r2SCAN run on 2H-aluminium nitride, N antisite on the Al site, charge +1, Cs symmetry, atom: the defect's N, with 3 N as neighbours finished: single-atom spring constant k_max along the stiffest direction with all other atoms clamped = 22.7 eV/Å², middle eigenvalue of the on-site force-constant matrix with all other atoms held fixed = 21.8 eV/Å², lowest eigenvalue of the single-atom Hessian (all other atoms frozen) = 11.1 eV/Å²
r2SCAN run on 4H-carborundum, As-Cl pair (As_Si–Cl_C), 4H polytype, charge 0, Cs symmetry, atom: the defect's Cl, with 3 Si as neighbours finished: single-atom spring constant k_max along the stiffest direction with all other atoms clamped = 12.1 eV/Å², middle eigenvalue of the on-site force-constant matrix with all other atoms held fixed = 11.6 eV/Å², lowest eigenvalue of the single-atom Hessian (all other atoms frozen) = 7.58 eV/Å²
r2SCAN run on wurtzite zinc(II) oxide (P63mc, No. 186), Na-Li pair (Na_Zn–Li_i), charge 0, Cs symmetry, atom: the defect's Li, with 3 O, 1 Na and 5 Zn as neighbours (remark: the structure may be metastable in r2SCAN) finished: single-atom spring constant k_max along the stiffest direction with all other atoms clamped = 9.14 eV/Å², middle eigenvalue of the on-site force-constant matrix with all other atoms held fixed = 5.96 eV/Å², lowest eigenvalue of the single-atom Hessian (all other atoms frozen) = 3.72 eV/Å²
r2SCAN run on cubic scandium(III) oxide, Al-H pair (Al_Sc–H_i), charge +1, C1 symmetry, atom: the defect's H, with 1 O and 1 Sc as neighbours finished: single-atom spring constant k_max along the stiffest direction with all other atoms clamped = 36.1 eV/Å², middle eigenvalue of the on-site force-constant matrix with all other atoms held fixed = 4.03 eV/Å², lowest eigenvalue of the single-atom Hessian (all other atoms frozen) = 2.63 eV/Å², harmonic zero-point energy difference (H minus D) = 88 meV